| Compound | Space group | System | Functional | Result |
|---|---|---|---|---|
| VCr₂ | Cmcm | (010)-oriented surface, thickness t = 6.1 Å | DFT (LDA) | density of states within about 0.2 eV of the Fermi energy 1.099 states/eV per atom |
| LaZnAsN | P63mc | (11-20) surface, 10.0 Å film | DFT (LDA) | density of states within about 0.2 eV of the Fermi energy 0.746 states/eV per atom |
| L12 Fe3Ga | Pm-3m | (311) surface, 5.4 Å film | r²SCAN+rVV10 | density of states within about 0.2 eV of the Fermi energy 0.615 states/eV per atom; degree of spin polarisation around E_F -47.81 %; max. atomic spin moment m_s 3.022 μ_B |
| HfNi7As2 | I4/mmm | (100) surface, 5.6 Å film | hybrid DFT (HSE06) | density of states within about 0.2 eV of the Fermi energy 0.475 states/eV per atom |